Computed values

We ran r2SCAN-D4/SMD//B3LYP-D4 on the reaction of H3PO4 with the zirconium silicate model compound ZrF3-OSi(OH)3 to break the Zr–O bond under aqueous conditions (3 extra explicit H2O, [etchant] = 1 M, incoming ligand coordinates to the metal first) (remark: this method missed its lab check; includes the metal's uptake of water; the metal may hold too few waters; forms with a further bridge, which can be much lower, were left out) and found that its Gibbs free energy of the reactant complex relative to the separated reactants at 25 °C is -68.6 kJ/mol, its Gibbs energy of activation Δ‡G for TS1 measured from the isolated reactants (formation of the Zr-O bond, 25 °C) is -43.5 kJ/mol, its G(first intermediate) − G(separated reactants) at 25 °C (intermediate with the bond intact and a new non-water group on the metal) is -91.0 kJ/mol, its ΔG of TS2 vs. separated reactants (H transfer, 25 °C) is -83.8 kJ/mol, its relative Gibbs energy ΔG of INT2 (bond uncleaved, incoming non-water group bound to the metal, 25 °C, separated reactants as zero) is -77.9 kJ/mol and its G_rel of the 3rd TS (Zr-O bond-breaking step, T = 25 °C, zero at isolated reactants) is -60.1 kJ/mol. When the aqueous-phase Si–O bond cleavage of Si(NH2)2(OH)–OSiH3 (silicon oxynitride cluster) by OH⁻ in the presence of N(CH3)4⁺ (3 extra explicit H2O, [preassociated etchant] = 1 M, associative mechanism) is calculated with PBE0-D3(BJ)/SMD//B3LYP-D4 (remark: this method missed its lab check), the Gibbs free energy of the reactant complex relative to the separated reactants at 25 °C is -8.4 kJ/mol, the Gibbs energy of activation Δ‡G for TS1 measured from the isolated reactants (formation of the Si-O bond, 25 °C) is 46.7 kJ/mol, the Gibbs free energy of the intermediate (adduct) relative to the separated reactants at 25 °C is 13.1 kJ/mol, the Gibbs free energy change ΔG on going from the separated reactants to the second TS (Si–O scission) at 25 °C is 36.5 kJ/mol and the Gibbs free energy of the product complex relative to the separated reactants at 25 °C is -12.2 kJ/mol. When the aqueous cleavage of the Si-Cl bond of Si(SiH3)3-Cl (a cluster model of silicon after a halogen's etch) by HF (no further explicit waters, etchant at 1 mol/L, direct path with no adduct) is calculated with LC-ωPBE-D3(BJ)/SMD//B3LYP-D4 (remark: this method missed its lab check), the Gibbs free energy of the reactant complex relative to the separated reactants at 25 °C is 23.8 kJ/mol, the Gibbs free energy of the transition state (Si–F formation, Si–Cl cleavage and H transfer) relative to the separated reactants at 25 °C is 166.7 kJ/mol and the Gibbs free energy of the product complex relative to the separated reactants at 25 °C is 13.6 kJ/mol. When Nb–O bond cleavage in NbO(OH)2-ONbO(OH)2 (a cluster model of Nb2O5) by HF in aqueous solution (3 extra explicit H2O, [etchant] = 1 M, incoming ligand coordinates to the metal first) is calculated with PBE0-D3(BJ)/SMD//B3LYP-D4 (remark: this method missed its lab check; includes the metal's uptake of water; the metal may hold too few waters; forms with a further bridge, which can be much lower, were left out), the Gibbs free energy of the reactant complex relative to the separated reactants at 25 °C is -10.2 kJ/mol, the Gibbs free energy of the first transition state (Nb-F bond formation and H transfer) relative to the separated reactants at 25 °C is 0.2 kJ/mol, the Gibbs free energy of the intermediate (bond intact, new non-water ligand on the metal) relative to the separated reactants at 25 °C is -37.1 kJ/mol, the Gibbs free energy change ΔG on going from the separated reactants to the second TS (Nb–O scission) at 25 °C is -8.5 kJ/mol and the Gibbs free energy of the product complex relative to the separated reactants at 25 °C is -19.7 kJ/mol. When Si–Si scission by aqueous HF/H3O⁺ in SiHF2-SiH3 (Si cluster model) (3 extra explicit H2O, [preassociated etchant] = 1 M, associative mechanism) is calculated with ωB97M-V/C-PCM//B3LYP-D4 (remark: this method missed its lab check), the Gibbs free energy of the reactant complex relative to the separated reactants at 25 °C is 47.0 kJ/mol, the Gibbs energy of activation Δ‡G for TS1 measured from the isolated reactants (formation of the Si-F bond, 25 °C) is 51.8 kJ/mol, the Gibbs free energy of the intermediate (adduct) relative to the separated reactants at 25 °C is 59.7 kJ/mol, the relative Gibbs free energy of transition state 2 at 25 °C (Si–Si bond cleavage and H transfer, separated reactants taken as zero) is 138.1 kJ/mol and the Gibbs free energy of the product complex relative to the separated reactants at 25 °C is -76.9 kJ/mol. We ran DLPNO-CCSD(T)/CBS//B3LYP-D4 plus ωB97M-V/SMD solvation on aqueous-phase Si–C scission by HF in the SiF3-CH2CH2SiH3 cluster model of SiC or SiCO (3 added explicit waters, c(etchant) = 1 mol/L, along the associative path) (remark: this method missed its lab check) and found that its Gibbs free energy of the reactant complex relative to the separated reactants at 25 °C is 33.8 kJ/mol, its free energy of activation from the separated reactants to the first transition state at 25 °C (Si–F bond formation with 2 hydrogen transfers) is 56.4 kJ/mol, its Gibbs free energy of the intermediate (adduct) relative to the separated reactants at 25 °C is 34.5 kJ/mol, its Gibbs energy of the second transition state relative to the separated reactants (Si-O forms, Si-C breaks and 2 H transfers, 25 °C) is 146.2 kJ/mol and its Gibbs free energy of the product complex relative to the separated reactants at 25 °C is -78.9 kJ/mol. When the wet-etch step in which aqueous HF2⁻ breaks the Al-O bond of the Al2O3 cluster model Al(OH)F(H2O)-OAl(OH)2(H2O) (3 extra explicit H2O, [etchant] = 1 M, incoming ligand coordinates to the metal first) is calculated with PBE0-D3(BJ)/SMD//B3LYP-D4 (remark: this method missed its lab check; includes the metal's uptake of water; the metal may hold too few waters; forms with a further bridge, which can be much lower, were left out), the Gibbs free energy of the reactant complex relative to the separated reactants at 25 °C is -20.0 kJ/mol and the Gibbs energy of activation Δ‡G for TS1 measured from the isolated reactants (formation of the Al-F bond, 25 °C) is 8.5 kJ/mol. When the hydrolytic Si–O bond scission of Si(OH)2–O in cyclic Si(OH)2O(SiH2O)4 (cluster model for SiO2), aided by NH3, in water (3 added explicit waters, c(etchant) = 1 mol/L, along the associative path) is calculated with r2SCAN-D4/SMD//B3LYP-D4 (remark: this method missed its lab check), the Gibbs free energy of the reactant complex relative to the separated reactants at 25 °C is -6.6 kJ/mol, the Gibbs free energy of the first transition state (Si-O bond formation and H transfer) relative to the separated reactants at 25 °C is 34.2 kJ/mol, the Gibbs free energy of the intermediate (adduct) relative to the separated reactants at 25 °C is 28.1 kJ/mol, the Gibbs free energy change ΔG on going from the separated reactants to the second TS (Si–O scission) at 25 °C is 49.3 kJ/mol and the Gibbs free energy of the product complex relative to the separated reactants at 25 °C is 2.2 kJ/mol. We ran LC-ωPBE-D3(BJ)/SMD//B3LYP-D4 on the aqueous-phase peracetic acid oxidation of the Ge-Si bond in a GeH2F-SiH3 cluster representing SiGe (3 additional explicit water molecules, 1 M etchant, stepwise oxidation) (remark: this method missed its lab check) and found that its Gibbs free energy of the reactant complex relative to the separated reactants at 25 °C is 22.0 kJ/mol, its Gibbs energy of activation Δ‡G for TS1 measured from the isolated reactants (formation of the Si-O bond, 25 °C) is 91.6 kJ/mol, its relative Gibbs energy of the intermediate (bond unbroken, 25 °C, separated reactants = 0) is 82.8 kJ/mol, its Gibbs energy of the second transition state relative to the separated reactants (Ge-O forms, Ge-Si breaks, O-O breaks and H transfer, 25 °C) is 112.2 kJ/mol and its Gibbs free energy of the product complex relative to the separated reactants at 25 °C is -423.1 kJ/mol. We ran PBE0-D3(BJ)/SMD//B3LYP-D4 on the aqueous cleavage of the Ge-Ge bond of Ge(GeH3)2(OH)-GeH3 (a cluster model of germanium) by F⁻ with NH4⁺ (3 further explicit waters, etchant at 1 mol/L, its parts already together, direct path with no adduct) (remark: this method missed its lab check) and found that its Gibbs free energy of the reactant complex relative to the separated reactants at 25 °C is 19.7 kJ/mol, its Gibbs free energy of the intermediate (bond cleaved, new group on the central atom) relative to the separated reactants at 25 °C is 113.0 kJ/mol, its ΔG of TS2 vs. separated reactants (H transfer, 25 °C) is 127.1 kJ/mol and its Gibbs free energy of the product complex relative to the separated reactants at 25 °C is 49.2 kJ/mol. We ran PBE0-D3(BJ)/SMD//B3LYP-D4 on the aqueous cleavage of the Si-O bond of Si((CH2)3NH2)(OH)2-OSiH3 (a cluster model of a low-k film or a silane's monolayer) by water (helped by H3PO4) (3 added explicit waters, c(etchant) = 1 mol/L, along the associative path) (remark: this method missed its lab check) and found that its Gibbs free energy of the reactant complex relative to the separated reactants at 25 °C is -30.5 kJ/mol, its Gibbs free energy of the intermediate (adduct) relative to the separated reactants at 25 °C is 34.7 kJ/mol, its Gibbs free energy of TS2 (Si–O bond cleavage with H transfer) relative to the separated reactants at 25 °C is 40.9 kJ/mol and its Gibbs free energy of the product complex relative to the separated reactants at 25 °C is -21.2 kJ/mol. We ran ωB97M-V/SMD//B3LYP-D4 on Si–N bond cleavage in water of the SiON model cluster Si(OSiH3)2(NH2)–NHSiH3 by two equivalents of HF (3 extra explicit H2O, [preassociated etchant] = 1 M, associative mechanism) (remark: this method missed its lab check) and found that its Gibbs free energy of the reactant complex relative to the separated reactants at 25 °C is 3.5 kJ/mol, its Gibbs free energy of the first transition state (Si-F bond formation and H transfer) relative to the separated reactants at 25 °C is 8.2 kJ/mol, its ΔG for forming the first intermediate, an adduct, from the separate reactants at 25 °C is -30.8 kJ/mol, its free energy at 25 °C of the second activated complex (2 hydrogen transfers) relative to the sum of the individual reactant free energies is -8.7 kJ/mol, its Gibbs free energy of the second intermediate (adduct) relative to the separated reactants at 25 °C is -16.8 kJ/mol and its Gibbs energy ΔG at 25 °C of the third intermediate (an adduct) referenced to infinitely separated reactants is -82.2 kJ/mol. When aqueous-phase Si–P bond scission in the cluster model Si(OH)3–PH2 of P-doped Si, etchant HF2⁻ (3 added explicit waters, c(etchant) = 1 mol/L, along the associative path) is calculated with LC-ωPBE-D3(BJ)/SMD//B3LYP-D4 (remark: this method missed its lab check), the Gibbs free energy of the reactant complex relative to the separated reactants at 25 °C is 14.9 kJ/mol, the Gibbs energy of activation Δ‡G for TS1 measured from the isolated reactants (formation of the Si-F bond, 25 °C) is 53.3 kJ/mol, the ΔG for forming the first intermediate, an adduct, from the separate reactants at 25 °C is 40.4 kJ/mol, the Gibbs free energy change ΔG on going from the separated reactants to the second TS (Si–P scission) at 25 °C is 55.0 kJ/mol, the G(INT2) − G(separated reactants) at 25 °C (bond broken, new group on the center) is 39.3 kJ/mol and the Gibbs energy ΔG of transition state 3 (hydrogen transfer step) with respect to infinitely separated reactants at 25 °C is 43.3 kJ/mol. When the aqueous cleavage of the Si-Si bond of SiH3-SiH3 (a cluster model of silicon) by HF2⁻ (6 further explicit waters, etchant at 1 mol/L, direct path with no adduct) is calculated with ωB97M-V/SMD//B3LYP-D4 (remark: this method missed its lab check), the Gibbs free energy of the reactant complex relative to the separated reactants at 25 °C is 32.2 kJ/mol, the ΔG‡ relative to separated reactants (Si-F forming, Si-Si breaking, 2 H transfers, 25 °C) is 103.9 kJ/mol and the Gibbs free energy of the product complex relative to the separated reactants at 25 °C is -74.4 kJ/mol. When the wet-etch step in which aqueous HF2⁻ breaks the Ge-Si bond of the SiGe cluster model GeH2(SiH3)-SiH3 (4 additional explicit water molecules, 1 M etchant, direct pathway without adduct formation) is calculated with r2SCAN-D4/SMD//B3LYP-D4 (remark: this method missed its lab check), the Gibbs free energy of the reactant complex relative to the separated reactants at 25 °C is 26.2 kJ/mol, the Gibbs free energy of the transition state (Ge–F formation, Ge–Si cleavage and H transfer) relative to the separated reactants at 25 °C is 152.5 kJ/mol and the Gibbs free energy of the product complex relative to the separated reactants at 25 °C is 25.1 kJ/mol. We ran ωB97M-V/SMD//B3LYP-D4 on the aqueous cleavage of the Si-O bond of SiF-O at a corner of the cube Si8O12, whose other corners bear H (a cluster model of SiO2) by water (neat H₂O, associative path, 3 added explicit H₂O) (remark: this method missed its lab check) and found that its Gibbs free energy of the reactant complex relative to the separated reactants at 25 °C is 22.6 kJ/mol, its Gibbs free energy of the intermediate (adduct) relative to the separated reactants at 25 °C is 48.9 kJ/mol, its Gibbs free energy of TS2 (Si–O bond cleavage with 2 H transfers) relative to the separated reactants at 25 °C is 65.2 kJ/mol and its Gibbs free energy of the product complex relative to the separated reactants at 25 °C is 16.7 kJ/mol. When oxidation of the Si-Si bond of cluster-model silicon, SiH3-SiH3, by the HO2⁻ ion in water (1 extra explicit H2O, 1 M etchant, multistep oxidation) is calculated with PBE0-D3(BJ)/SMD//B3LYP-D4 (remark: this method missed its lab check; with so few waters the separated reactants lie too high, so the etchant seems too reactive), the Gibbs free energy of the reactant complex relative to the separated reactants at 25 °C is 29.6 kJ/mol, the relative Gibbs energy of the intermediate (bond unbroken, 25 °C, separated reactants = 0) is 12.1 kJ/mol, the ΔG‡ of TS2 measured from the separated reactants at 25 °C (Si–O formation with Si–Si and O–O scission) is 29.8 kJ/mol and the Gibbs free energy of the product complex relative to the separated reactants at 25 °C is -486.7 kJ/mol. We ran LC-ωPBE-D3(BJ)/SMD//B3LYP-D4 on the aqueous cleavage of the Si-O bond of Si(CH3)2-O in the ring Si(CH3)2O(SiH2O) (a cluster model of a low-k organosilicate) by water (3 further explicit waters, in pure water, associative path) (remark: this method missed its lab check) and found that its Gibbs free energy of the reactant complex relative to the separated reactants at 25 °C is 22.9 kJ/mol, its Gibbs energy of activation Δ‡G for TS1 measured from the isolated reactants (formation of the Si-O bond, 25 °C) is 33.7 kJ/mol, its Gibbs free energy of the intermediate (adduct) relative to the separated reactants at 25 °C is 30.4 kJ/mol, its Gibbs free energy change ΔG on going from the separated reactants to the second TS (Si–O scission) at 25 °C is 56.5 kJ/mol and its Gibbs free energy of the product complex relative to the separated reactants at 25 °C is -79.7 kJ/mol. We ran ωB97M-V/C-PCM//B3LYP-D4 on the aqueous cleavage of the Si-Ge bond of SiH2(GeH3)-GeH3 (a cluster model of SiGe) by water (4 further explicit waters, in pure water, direct path with no adduct) (remark: this method missed its lab check) and found that its Gibbs free energy of the reactant complex relative to the separated reactants at 25 °C is 35.8 kJ/mol, its Gibbs free energy ΔG of transition state 1 (where Si–O forms, Si–Ge breaks and H is transferred) relative to the reactants at infinite separation at 25 °C is 130.6 kJ/mol, its Gibbs free energy of the intermediate (bond cleaved, new group on the central atom) relative to the separated reactants at 25 °C is 110.4 kJ/mol, its free energy at 25 °C of the second activated complex (2 hydrogen transfers) relative to the sum of the individual reactant free energies is 115.8 kJ/mol and its Gibbs free energy of the product complex relative to the separated reactants at 25 °C is -20.0 kJ/mol. When hydrolytic cleavage of the aluminum–phosphorus bond of the AlP model compound Al(OH)2(H2O)-PH2 by H3O⁺ in aqueous acid (3 extra explicit H2O, [etchant] = 1 M, hydrolysis pathway) is calculated with ωB97M-V/C-PCM//B3LYP-D4 (remark: this method missed its lab check; includes the metal's uptake of water; the metal may hold too few waters), the Gibbs free energy of the reactant complex relative to the separated reactants at 25 °C is -15.1 kJ/mol, the relative Gibbs energy of transition state 1 with respect to the separated reactants, 2 H transfers, at 25 °C is 24.0 kJ/mol, the G(intermediate) − G(separated reactants) at 25 °C (bond intact, no new metal-bound group other than water) is -71.7 kJ/mol and the Gibbs free energy of the product complex relative to the separated reactants at 25 °C is -92.7 kJ/mol. When aqueous-phase scission of the gallium–nitrogen bond in Ga(OH)F(H2O)-NHGa(OH)2(H2O) (a molecular model for GaN) by the F⁻ ion (3 extra explicit H2O, [etchant] = 1 M, incoming ligand coordinates to the metal first) is calculated with LC-ωPBE-D3(BJ)/SMD//B3LYP-D4 (remark: this method missed its lab check; includes the metal's uptake of water; the metal may hold too few waters; forms with a further bridge, which can be much lower, were left out), the Gibbs free energy of the reactant complex relative to the separated reactants at 25 °C is 14.3 kJ/mol, the Gibbs energy of activation Δ‡G for TS1 measured from the isolated reactants (formation of the Ga-F bond, 25 °C) is 30.1 kJ/mol, the Gibbs free energy of the intermediate (bond intact, new non-water ligand on the metal) relative to the separated reactants at 25 °C is 1.7 kJ/mol, the Gibbs free energy change ΔG on going from the separated reactants to the second TS (Ga–N scission) at 25 °C is 56.4 kJ/mol and the Gibbs free energy of the product complex relative to the separated reactants at 25 °C is -17.1 kJ/mol. We ran ωB97M-V/SMD//B3LYP-D4 on Ga–N bond cleavage in GaCl2(H2O)-NHGa(OH)2(H2O) (a cluster model of GaN) by H3PO4 in aqueous solution (3 extra explicit H2O, [etchant] = 1 M, incoming ligand coordinates to the metal first) (remark: this method missed its lab check; includes the metal's uptake of water; the metal may hold too few waters; forms with a further bridge, which can be much lower, were left out) and found that its Gibbs free energy of the reactant complex relative to the separated reactants at 25 °C is -3.9 kJ/mol, its Gibbs energy of activation Δ‡G for TS1 measured from the isolated reactants (formation of the Ga-O bond, 25 °C) is 8.4 kJ/mol, its Gibbs free energy of the intermediate (bond intact, new non-water ligand on the metal) relative to the separated reactants at 25 °C is -21.2 kJ/mol, its Gibbs free energy change ΔG on going from the separated reactants to the second TS (Ga–N scission) at 25 °C is 37.6 kJ/mol and its Gibbs free energy of the product complex relative to the separated reactants at 25 °C is -52.7 kJ/mol. When Si–O bond cleavage in the silicon oxynitride cluster model Si(NH2)(OH)2-OSiH3 by H2F3⁻ in aqueous solution (3 added explicit waters, c(etchant) = 1 mol/L, along the associative path) is calculated with LC-ωPBE-D3(BJ)/SMD//B3LYP-D4 (remark: this method missed its lab check), the Gibbs free energy of the reactant complex relative to the separated reactants at 25 °C is 3.8 kJ/mol, the Gibbs energy of activation Δ‡G for TS1 measured from the isolated reactants (formation of the Si-F bond, 25 °C) is 29.9 kJ/mol, the ΔG for forming the first intermediate, an adduct, from the separate reactants at 25 °C is -36.6 kJ/mol, the ΔG_TS2 (Si-F bond forming + H transfer, T = 25 °C, relative to the free reactants) is 7.1 kJ/mol, the Gibbs free energy of the second intermediate (adduct) relative to the separated reactants at 25 °C is -21.1 kJ/mol and the Gibbs energy ΔG of transition state 3 (hydrogen transfer step) with respect to infinitely separated reactants at 25 °C is -14.0 kJ/mol. We ran PBE0-D3(BJ)/SMD//B3LYP-D4 on the aqueous cleavage of the Ta-N bond of TaO(OH)2-NHTaO(OH)2 (a cluster model of the oxidised surface of a nitride of Ta) by HF (3 further explicit waters, etchant at 1 mol/L, a path on which the metal first binds the new group) (remark: this method missed its lab check; includes the metal's uptake of water; the metal may hold too few waters; forms with a further bridge, which can be much lower, were left out) and found that its Gibbs free energy of the reactant complex relative to the separated reactants at 25 °C is -84.9 kJ/mol, its Gibbs free energy of the first transition state (Ta-F bond formation and H transfer) relative to the separated reactants at 25 °C is -71.6 kJ/mol, its Gibbs free energy of the intermediate (bond intact, new non-water ligand on the metal) relative to the separated reactants at 25 °C is -126.7 kJ/mol and its Gibbs free energy of TS2 (Ta–N bond cleavage with H transfer) relative to the separated reactants at 25 °C is -80.6 kJ/mol.